| Formula | Space group | System | Functional | Remark | Result |
|---|---|---|---|---|---|
| oxygen vacancy near the Al2O3/Ge(001) interface | - | Al2O3 on the top face of Ge(001), site bonded to 3 Al in the amorphous Al2O3, 6.0 Å from interface 1 | HSE06 | one site in one model | spin-only total magnetic moment of the supercell, charge state +1 1 μ_B; shortest Al-Al distance across the vacancy in charge state +1 3.35 angstrom; peak single-atom spin from Hirshfeld population analysis, on Al, in the +1 charge state 0.34 μ_B |
| SiH3N(CH3)2/Si-covered δ-Ni2Si(100) (b < a < c, Ni-terminated, 13.4 Si/nm²) | - | periodic surface cell of 1.05 square nanometres | RPBE//rev-vdW-DF2 | the same calculation in rev-vdW-DF2 missed its lab check on clean surfaces; the surface itself rearranges; an adsorbed state may be short-lived; it may split as it lands; the clean surface was searched harder than the layer; it binds differently on the clean surface | change in adsorption energy relative to the clean surface (positive = weaker binding) 1.27 eV |
| interstitial hydrogen close to the interface between Si3N4 and GaN(1-100) | - | 0.0 Å from interface 2 on the GaN side, binds 1 N when charged +1 and 1 Si when charged -1 | HSE06 | one site in one model; its depth differs with its charge | spin-only total magnetic moment of the supercell, charge state +1 0.00 μ_B; shortest interatomic distance from the H atom to a bonded neighbour, N, charge state +1 1.014 angstrom; partial charge of the hydrogen atom from intrinsic atomic orbitals, charge state +1 0.29 e |
| β-Si3N4(0001) with 6.0 Si-H and 6.0 NH per nm² | - | surface Si atom (bonded to 3 N, and to O of the adsorbate; 0.2 Å below the adsorbate-free surface's top heavy atom) beside reacted O2 (turned into HO2 (with H from the slab, on Si)), coverage 0.67 per nm² | r²SCAN ΔSCF on r²SCAN+rVV10 geometries | its lab check passed, but had no case like this; other products may be lower | Si 2p3/2 binding energy (referenced to the vacuum level of the adsorbate-free surface, calibrated to one measured line) 105.90 eV; binding energy offset of the silicon 2p3/2 photoemission peak from the substrate's own peak 0.27 eV; Si 2p3/2 CLS in the initial-state approximation, relative to the substrate peak 0.00 eV; final-state component of the Si 2p3/2 CLS (referenced to the substrate line) 0.27 eV |
| amorphous Ga2O3 (a-Ga2O3) | - | Ga atom (bonded to 4 O at 1.79 to 1.93 Å) (the lower in coupling of 2 such), melt-quench model no. 6, without defects | LAK on r²SCAN geometries | such values missed their lab check; a learned potential made the glass | C_Q (e²qQ/h) of ⁷¹Ga -30.2 MHz |
| α-cristobalite SiO2(101) slab bearing 4.9 single silanols (≡Si-OH) per square nanometer of surface | - | band of the umbrella of CH3 bonded to Si (3 modes per cell) at the reacting site after the step O-H* + SiMe3(NMe2) → O-SiMe3* + HNMe2, slab model with a cell area of 1.6 nm² | PBEsol | such values missed their lab check in r2SCAN+rVV10; the product may have lower forms | intensity-weighted mean harmonic frequency 1207 cm-1 |
| cubic indium monophosphide | #216 | complex of antisite P on the In sublattice and a Mg substitutional on In, ground-state structure at each charge state q | HSE06 | - | change in defect formation energy at -1.5% volumetric strain under hydrostatic deformation, charge state -1, Fermi level at the VBM -104 meV; formation energy relative to the unstrained crystal at -2% biaxial strain in the (001) plane, most stable orientation, defect charge -1, Fermi energy at the valence band edge -225 meV; change in defect formation energy at -1% strain under uniaxial stress along [110] for charge state -1, most favorable orientation, Fermi level at the VBM -118 meV; change in defect formation energy at +1% strain under uniaxial stress along [110] for charge state -1, most favorable orientation, Fermi level at the VBM -40 meV |
| gas-phase reaction of Pt(CH3)2(CO)2 with GeH4 giving the oxidative-addition product PtH(GeH3)(CH3)2(CO)2 | - | - | ωB97X-D3(BJ) | - | molar reaction entropy ΔrS at T = 298 K and p = 1 bar -141.8 J/(mol K); zero-point energy correction to the reaction enthalpy 8.1 kJ mol⁻¹ |
| monoclinic ZrO2 | P21/c | Sc on Zr's site next to Si on Zr's site, charge -1, atom: O with 1 Si at 1.65 Å, 1 Zr at 2.22 Å and 1 Sc at 2.31 Å, 1.7 Å from the defect | HSE06 ΔSCF on r²SCAN geometries | such values missed their lab check | O 1s core-level shift relative to the same site in the perfect crystal 0.47 eV; O 1s binding energy minus its site-averaged value in the defect-free lattice 0.22 eV |
| gaseous Mo(CH3C(O)O)Cl4 | - | - | ωB97X-V | - | electric dipole magnitude 3.30 D |
| (001)-(2×1) surface of Ge, clean away from the reaction site | - | reaction CH2CH(CH3)2* → H* + CH2C(CH3)2(g) (β-hydride elimination; the group's β H atom goes to a surface Ge atom that is two bonds from its site) at the two atoms of one dimer (Ge-CH2CH(CH3)2 and Ge-H), 2.56 nm² simulation cell | RPBE//r²SCAN+rVV10 | not checked against measurements | overall reaction energy, products separated 0.85 eV; surface reaction energy excluding product desorption 0.84 eV; desorption energy of the gaseous product 0.01 eV |
| Ru (elemental ruthenium) | #194 | ordered alloy with W on 1 of 16 Ru sites, Ru15W (P-6m2), uncharged cell, stretched in the [0001] direction with all other strains free to relax | PBEsol | - | σ_true at 12.5% tensile strain 46.7 GPa; σ_true at 12.8% tensile strain 46.0 GPa; σ_true at 13.1% tensile strain 45.5 GPa; σ_true at 13.8% tensile strain 44.7 GPa; σ_true at 15% tensile strain 43.5 GPa |
| amorphous In-Ga-Zn oxide (In:Ga:Zn = 5:1:3) | - | O atom (neighbours Zn at 2.03 Å (which has 5 O), Zn at 2.06 Å (5 O), In at 2.08 Å (5 O), In at 2.32 Å (5 O)), defect-free, quenched sample 6 | LAK ΔSCF on r²SCAN geometries | not checked against measurements; a learned potential made the glass | O 1s core-level binding energy shift relative to the O average in the defect-free film -0.27 eV |
| clean (100)-oriented TiN surface | - | surface Ti atom (bonded to 5 N, and to Al of the adsorbate; 0.1 Å below the adsorbate-free surface's top heavy atom) beside the adsorbed product of the step AlMe2Cl → AlMeCl* + Me*, at a coverage of 0.86/nm² | r²SCAN ΔSCF on r²SCAN+rVV10 geometries | its lab check passed, but had no case like this; the program warned about the relaxation's electronic state; its calibration, in a metal, may not carry over; the product may have lower forms | Ti 2p3/2 BE (vs. EF, one-point calibration to experiment) 454.63 eV |
| an extra Li atom in amorphous Ti37Al27C36 | - | relaxed from the largest voids, mean over sites | r2SCAN | this method missed its lab check; a learned potential made the glass; an estimate, as the glass settled further at some sites; single hops understate the barrier to diffusion | solution energy at the easiest hop's saddle against bulk Li 1.19 eV |
| amorphous ternary oxide containing indium and zinc in a mole ratio of 1 to 3 | - | O atom (bonded to 2 In and 1 Zn; 3.81 Å from the defect) at interstitial H (charge -1; as a hydroxyl; nearest metals Zn at 2.3 Å, Zn at 2.4 Å, Zn at 2.4 Å, In at 2.7 Å and Zn at 2.8 Å) | r2SCAN | such values missed their lab check; a learned potential made the glass; it may ionize in a larger cell; metals trap two of the electrons, and in HSE06 such forms are almost never as stable as charge +1; includes a lasting rearrangement of the glass | NQCC C_Q for ¹⁷O -3.93 MHz; electric-field-gradient (EFG) asymmetry η 0.89 |
| isolated slab with 6 metal-atom layers built from bulk P42/nmc HfO2 in the (001) orientation | - | reference cell for hkl: 3.6 × 3.6 × 5.2 Å, adsorbate loading per face: 4 H2O per 25 Å² | LDA on r²SCAN+rVV10 geometries | not checked against measurements; it may have no barrier to the lower form; some molecules are loosely bound and turn easily; sensitive to the arrangement of H; only metastable | abs. face-to-face vacuum-level offset 0.01 eV |
| ZB gallium monoarsenide | - | complex of a missing Ga atom and antisite As on the Ga sublattice, spin magnetic moments of 0 and 1 μB in charge states -1 and -2, respectively | HISS | - | mass-weighted structural difference ΔQ = (Σ mi ΔR_i²)^½ between charge states -1 and -2 2.21 amu^½ Å; maximum ionic displacement between the -1 and -2 charge states 0.11 angstrom |
| gaseous AlMe(NC4H8) | - | name: methyl(pyrrolidino)aluminium | ωB97M-V//ωB97X-D3(BJ) | not checked against measurements | adiabatic ionization energy 5.99 eV |
| Nb (columbium) | #229 | Ar on Nb's site at the 1/2⟨111⟩ screw dislocation, Burgers vector b = 1/2⟨111⟩, ξ = ⟨111⟩, linear defect density of 1 per 8.5 Å | r²SCAN on PBEsol geometries | this method missed its lab check in other metals | binding energy to the dislocation (positive = attractive) 0.53 eV |
| single Al atom adsorbed on the Au(111) surface at a biaxial tensile strain of 3% | - | - | r²SCAN+rVV10 | the adatom is metastable, as it's lower once it enters or rearranges the surface | energy change on swapping places with a surface atom -0.284 eV |
| a-In–Ga–Zn–O with cation ratio In:Ga:Zn = 2:3:1 | - | O atom (bonded to 1 In and 2 Ga; 2.45 Å from the defect) at interstitial H (charge +1; as a hydroxyl; nearest metals Zn at 2.3 Å, Zn at 2.4 Å, Ga at 2.4 Å, Ga at 2.5 Å and In at 3.0 Å) | r2SCAN | such values missed their lab check; a learned potential made the glass | NQCC C_Q for ¹⁷O 4.12 MHz; electric-field-gradient (EFG) asymmetry η 0.78 |
| cleavage of CH3I* into CH3* + I* on a D0₂₃ ZrAl3(110) slab terminated by Al | - | - | harmonic transition-state theory on optB88-vdW//rev-vdW-DF2 | the same calculation in rev-vdW-DF2 missed its lab check on barriers | log₁₀ of the forward rate constant kf (s⁻¹) at 200 °C 7.9; log₁₀ of the forward rate constant kf (s⁻¹) at 300 °C 8.6; log₁₀ of the forward rate constant kf (s⁻¹) at 400 °C 9.2; lg(k_rev/s⁻¹) at 300 °C, site-normalised, unit coverages -8.0; log10 of the reactive sticking coefficient at 300 °C -1.8 |
| rutile (titanium(IV) oxide) | - | Co substitutional on Ti, spin magnetic moments of 4 and 3 μB in charge states -1 and -2, respectively | HISS | the spin is unsure; depends on the cell's size; such values missed their lab check | vertical transition energy for radiative electron capture, initial charge state -1 1.67 eV; vertical photoionization energy for electron emission from charge state -2 3.49 eV |
| the reaction Rh(EtCp)(cod)* → Rh(cyclo[CH2CH2CHCHCH2CHCHCH])(EtCp)* + H* on Rh(211) precovered with 11.2 H per nm² | - | 1.78 nm² cell, cod: 1,5-cyclooctadiene | RPBE//rev-vdW-DF2 | the barrier may be too high, as the path starts above the reactants' lowest state | TS energy vs. gas-phase reactant 2.47 eV; ΔΔE_TS (covered − clean, each vs. gas phase) 1.66 eV |
| rutile tin(IV) oxide | - | complex of a Sb substitutional on Sn and a Ga substitutional on Sn, ground-state structure at each charge state q | r2SCAN | not checked against measurements | relaxation volume in charge state 0 -7.5 Å³; slope of the defect formation energy versus biaxial strain in the (001) plane (tensile positive) for charge state 0 87 meV/%; strain derivative of the defect formation energy under uniaxial tension along [100], charge state 0 17 meV/% |
| amorphous ternary oxide containing indium and gallium in a mole ratio of 1 to 5 | - | Ga atom (neighbours O at 1.89, 1.90 and 1.92 Å; H at 1.54 Å; nearest metal Ga at 3.10 Å; 1.54 Å from the defect) at interstitial H (charge -1; as H on metal; nearest metals Ga at 1.5 Å, In at 2.5 Å, Ga at 2.8 Å, Ga at 2.9 Å and Ga at 3.2 Å) | HSE06 ΔSCF on r²SCAN geometries | not checked against measurements; a learned potential made the glass; usually not the lowest form at this charge; without the cell's charged background, about 0.2 eV higher per unit of positive charge | Ga 2p core-level binding energy shift relative to the Ga average in the defect-free film -0.14 eV |
| reaction Ti(N(CH3)2)2Cl2* + H* → Ti(N(CH3)2)2Cl* + HCl* on Si/Ti-terminated Ti5Si3(0001) | - | - | r²SCAN+rVV10//rev-vdW-DF2 | the same calculation in rev-vdW-DF2 missed its lab check; run without spin, with rev-vdW-DF2's change with spin added; the program warned about an electronic state; the path's real top is probably higher; probably too high; only an estimate, as no saddle converged | Ea relative to separately adsorbed reactants 3.11 eV |
| N adatom on W(211) | - | - | transition-state theory on r²SCAN+rVV10 with PBEsol's prefactor | this method missed its lab check on barriers; the program warned about an electronic state; the slab's magnetism may be an artefact | site-to-site jump frequency per path along the easiest direction at 25 °C 0.021 s⁻¹; site-to-site jump frequency per path along the easiest direction at 100 °C 19 s⁻¹; site-to-site jump frequency per path along the easiest direction at 250 °C 43000 s⁻¹; site-to-site jump frequency per path along the easiest direction at 400 °C 3.2e+06 s⁻¹ |
| reaction Si2H6* → 2 SiH3* on Si-terminated IrSi(011) (axes b < a < c) precovered with 4.4 PF3 per nm² | - | periodic surface cell of 1.57 square nanometres | harmonic transition-state theory on RPBE//rev-vdW-DF2 | only an estimate, as no saddle converged; further bonds break past the saddle | log10 of the reactive sticking probability at 300 °C, assuming no blocking by the layer -25.5 |
| H-covered 4H-SiC(11-20) | - | neutral P atom on C's site, 1.07 nm² cell | r²SCAN+rVV10 | its k-points omit Γ, so the gap may be too wide | calculated Eg,slab (surface states included), P in the outermost atomic layer 1.15 eV; calculated gap of the thin slab with its surface states with P in the second atomic layer 1.11 eV |
| bare Ir(111) | - | O atom (bonded to C and Ti) of intact adsorbed Ti(OiPr)4, coverage 0.63 per nm² | r²SCAN on r²SCAN+rVV10 geometries | - | ground-state Bader charge of O -1.14 e |